{"formula": "MgGa2O2", "sg": "P3m1", "xc": "DFT (r2SCAN)", "density [g/cc]": 5.25, "energy relative to competing phases [meV atom⁻¹]": 136, "atomisation energy per atom [eV per atom]": 4.39, "N(EF) [per eV per atom]": 0.09}
{"formula": "fluorite-type SrF2", "expt.": "density 4.24 g/cm³ (theoretical full density), cohesive energy 367.1 kcal/mol, or 5.306 eV per atom", "xc": "DFT (r2SCAN)", "density [g/cc]": 4.30, "energy relative to competing phases [meV atom⁻¹]": -872, "atomisation energy per atom [eV per atom]": 5.42}
{"formula": "WTc3O12", "sg": "Im-3m", "xc": "DFT (r2SCAN)", "density [g/cc]": 5.27, "energy relative to competing phases [meV atom⁻¹]": 36, "atomisation energy per atom [eV per atom]": 5.42, "N(EF) [per eV per atom]": 0.23}
{"formula": "CrFeAs2", "sg": "Pnnm", "xc": "DFT (r2SCAN)", "density [g/cc]": 6.66, "energy relative to competing phases [meV atom⁻¹]": 45, "atomisation energy per atom [eV per atom]": 3.68, "N(EF) [per eV per atom]": 0.49}
{"formula": "Sr2TiSiO6", "sg": "P212121", "xc": "DFT (r2SCAN)", "density [g/cc]": 4.06, "energy relative to competing phases [meV atom⁻¹]": 66, "atomisation energy per atom [eV per atom]": 6.29}
{"formula": "Tl2Sb4S", "sg": "R-3m", "xc": "r2SCAN+rVV10", "density [g/cc]": 6.74, "atomisation energy per atom [eV per atom]": 2.85, "N(EF) [per eV per atom]": 0.125}
{"formula": "Co6GaGe", "sg": "Fm-3m", "xc": "DFT (r2SCAN)", "density [g/cc]": 8.86, "energy relative to competing phases [meV atom⁻¹]": 81, "atomisation energy per atom [eV per atom]": 4.38, "N(EF) [per eV per atom]": 0.59}
{"formula": "P2O5", "sg": "Fdd2", "expt.": "density 2.7 g/cm³ (orthorhombic); P2O5 (hexagonal, R3c): cohesive energy 4.9512 eV per atom (0 K)", "xc": "DFT (r2SCAN)", "density [g/cc]": 2.67, "energy relative to competing phases [meV atom⁻¹]": 6, "atomisation energy per atom [eV per atom]": 5.09}
{"formula": "D022 VPd3", "sg": "I4/mmm", "xc": "DFT (r2SCAN)", "density [g/cc]": 10.60, "energy relative to competing phases [meV atom⁻¹]": -9, "atomisation energy per atom [eV per atom]": 4.52, "N(EF) [per eV per atom]": 0.72}
{"formula": "LuV2Zn4", "sg": "I4/mmm", "xc": "DFT (r2SCAN)", "density [g/cc]": 8.25, "atomisation energy per atom [eV per atom]": 3.06, "N(EF) [per eV per atom]": 0.375}
{"formula": "Ca2CoFe2N3", "sg": "Fddd", "xc": "DFT (r2SCAN)", "density [g/cc]": 4.34, "energy relative to competing phases [meV atom⁻¹]": 104, "atomisation energy per atom [eV per atom]": 4.63, "N(EF) [per eV per atom]": 0.11}
{"formula": "PdB", "sg": "C2/m", "xc": "DFT (r2SCAN)", "density [g/cc]": 9.07, "energy relative to competing phases [meV atom⁻¹]": 227, "atomisation energy per atom [eV per atom]": 5.13, "N(EF) [per eV per atom]": 0.25}
{"formula": "BaNiTe3", "sg": "Pm-3m", "xc": "DFT (r2SCAN)", "density [g/cc]": 6.60, "energy relative to competing phases [meV atom⁻¹]": 264, "atomisation energy per atom [eV per atom]": 3.42, "N(EF) [per eV per atom]": 0.67}
{"formula": "GaHfN2", "sg": "P2/m", "xc": "DFT (r2SCAN)", "density [g/cc]": 9.37, "atomisation energy per atom [eV per atom]": 5.94, "N(EF) [per eV per atom]": 0.136}
{"formula": "Fe2Rh3Si", "sg": "C2/m", "xc": "DFT (r2SCAN)", "density [g/cc]": 9.56, "energy relative to competing phases [meV atom⁻¹]": 32, "atomisation energy per atom [eV per atom]": 5.51, "N(EF) [per eV per atom]": 0.36}
{"formula": "Cu2Hg2SiSe5", "sg": "C2221", "xc": "r2SCAN+rVV10", "density [g/cc]": 6.84, "energy relative to competing phases [meV atom⁻¹]": 67, "atomisation energy per atom [eV per atom]": 3.06, "N(EF) [per eV per atom]": 0.14}
{"formula": "Pd3Te4", "sg": "P-3m1", "xc": "r2SCAN+rVV10", "density [g/cc]": 8.70, "atomisation energy per atom [eV per atom]": 3.68, "N(EF) [per eV per atom]": 0.483}
{"formula": "FeCoAl2", "sg": "P2/m", "xc": "DFT (r2SCAN)", "density [g/cc]": 5.87, "energy relative to competing phases [meV atom⁻¹]": 32, "atomisation energy per atom [eV per atom]": 4.50, "N(EF) [per eV per atom]": 0.34}
{"formula": "InZr2SiN5", "sg": "Pnma", "xc": "DFT (r2SCAN)", "density [g/cc]": 5.85, "energy relative to competing phases [meV atom⁻¹]": 135, "atomisation energy per atom [eV per atom]": 5.87}
{"formula": "ordered NiSb0.5P0.5", "sg": "P21/c", "xc": "r2SCAN+rVV10", "density [g/cc]": 7.72, "energy relative to competing phases [meV atom⁻¹]": 56, "atomisation energy per atom [eV per atom]": 4.39, "N(EF) [per eV per atom]": 0.42}
{"formula": "PtTiSF6", "sg": "C2221", "xc": "r2SCAN+U+rVV10", "density [g/cc]": 5.33, "energy relative to competing phases [meV atom⁻¹]": 18}
{"formula": "PbHfO4", "sg": "P2/c", "xc": "DFT (r2SCAN)", "density [g/cc]": 8.30, "energy relative to competing phases [meV atom⁻¹]": 75, "atomisation energy per atom [eV per atom]": 5.73}
{"formula": "Eu3Hf3Sb4", "sg": "Pmma", "xc": "DFT (r2SCAN)", "density [g/cc]": 7.71, "energy relative to competing phases [meV atom⁻¹]": 264, "atomisation energy per atom [eV per atom]": 4.26, "N(EF) [per eV per atom]": 0.55}
{"formula": "Cu5RuO4", "sg": "P2/m", "xc": "DFT (r2SCAN)", "density [g/cc]": 6.99, "energy relative to competing phases [meV atom⁻¹]": 139, "atomisation energy per atom [eV per atom]": 4.24, "N(EF) [per eV per atom]": 0.27}
{"formula": "Rb7Li5Cd3Mn2Fe2Se14", "sg": "F222", "xc": "r2SCAN+rVV10", "density [g/cc]": 4.44, "energy relative to competing phases [meV atom⁻¹]": 23, "atomisation energy per atom [eV per atom]": 3.35}
{"formula": "Cd6TcO8", "sg": "Fm-3m", "xc": "DFT (r2SCAN)", "density [g/cc]": 7.34, "energy relative to competing phases [meV atom⁻¹]": 20, "atomisation energy per atom [eV per atom]": 3.68}
{"formula": "NbCo2As3", "sg": "C2/m", "xc": "r2SCAN+rVV10", "density [g/cc]": 8.05, "energy relative to competing phases [meV atom⁻¹]": 133, "atomisation energy per atom [eV per atom]": 4.61, "N(EF) [per eV per atom]": 0.41}
{"formula": "Sn5Si", "sg": "Imm2", "xc": "DFT (r2SCAN)", "density [g/cc]": 5.30, "energy relative to competing phases [meV atom⁻¹]": 68, "atomisation energy per atom [eV per atom]": 3.43, "N(EF) [per eV per atom]": 0.00}
{"formula": "CuBeAlWN4", "sg": "I-4", "xc": "DFT (r2SCAN)", "density [g/cc]": 6.79, "energy relative to competing phases [meV atom⁻¹]": 100, "atomisation energy per atom [eV per atom]": 5.57}
{"formula": "YNi2Au3", "sg": "F-43m", "xc": "DFT (r2SCAN)", "density [g/cc]": 13.35, "energy relative to competing phases [meV atom⁻¹]": 44, "atomisation energy per atom [eV per atom]": 4.41, "N(EF) [per eV per atom]": 0.35}
{"formula": "MnGeTeO6", "sg": "P21", "xc": "r2SCAN+U+rVV10", "density [g/cc]": 6.07, "energy relative to competing phases [meV atom⁻¹]": 45}
{"formula": "CrMoO3", "sg": "R3c", "xc": "r2SCAN+U", "density [g/cc]": 6.00, "energy relative to competing phases [meV atom⁻¹]": 34}